Simulation summary

| crystal | space group | functional | result |
|---|---|---|---|
| Y11Ni4In9 | Cmmm | DFT-r2SCAN | average Bader volume of Y 17.4 Å^3; average Bader volume of Ni 22.2 Å^3; average Bader volume of In 32.0 Å^3 |
| Mg₃Ga₄ | Immm, No. 71 | DFT-r2SCAN | average Bader volume of Mg 6.8 Å^3; average Bader volume of Ga 27.2 Å^3 |
| Mg₅SnBr₁₂ | C2/m, No. 12 | r2SCAN+rVV10 | average Bader volume of Mg 6.0 Å^3; average Bader volume of Sn 22.2 Å^3; average Bader volume of Br 37.2 Å^3 |
| MgMnO(AsO₄) | P2₁2₁2₁, No. 19 | r2SCAN+U | average Bader volume of Mg 5.7 Å^3; average Bader volume of Mn 8.1 Å^3; average Bader volume of As 7.6 Å^3; average Bader volume of O 16.1 Å^3 |
| AgMo₆Se₆ | C2/m, No. 12 | r2SCAN+rVV10 | average Bader volume of Ag 19.7 Å^3; average Bader volume of Mo 14.5 Å^3; average Bader volume of Se 28.8 Å^3 |
| NbPd12Sn3 | P4/mmm | DFT-r2SCAN | average Bader volume of Nb 12.7 Å^3; average Bader volume of Pd 16.1 Å^3; average Bader volume of Sn 15.7 Å^3 |
| NbW₂Mo₃ | Imma, No. 74 | DFT-r2SCAN | average Bader volume of Nb 14.3 Å^3; average Bader volume of W 17.1 Å^3; average Bader volume of Mo 15.9 Å^3 |
| YPt₃B | P4mm, No. 99 | DFT-r2SCAN | average Bader volume of Y 13.4 Å^3; average Bader volume of Pt 19.7 Å^3; average Bader volume of B 6.6 Å^3 |
| Tl₄AgNp₃O₁₂ | Im3̄m, No. 229 | r2SCAN+U | average Bader volume of Tl 25.1 Å^3; average Bader volume of Ag 16.6 Å^3; average Bader volume of Np 13.7 Å^3; average Bader volume of O 13.4 Å^3 |
| Cs₂AuICl₆ | I4/mmm, No. 139 | r2SCAN+rVV10 | average Bader volume of Cs 41.5 Å^3; average Bader volume of Au 20.2 Å^3; average Bader volume of I 27.2 Å^3; average Bader volume of Cl 32.1 Å^3 |
| Mg₃Ag₇Zn₂ | I4/mmm, No. 139 | DFT-r2SCAN | average Bader volume of Mg 6.0 Å^3; average Bader volume of Ag 21.8 Å^3; average Bader volume of Zn 16.3 Å^3 |
| TlCr(SO₄)₂ | P3̄, No. 147 | r2SCAN+U | average Bader volume of Tl 30.3 Å^3; average Bader volume of Cr 7.6 Å^3; average Bader volume of S 3.5 Å^3; average Bader volume of O 14.8 Å^3 |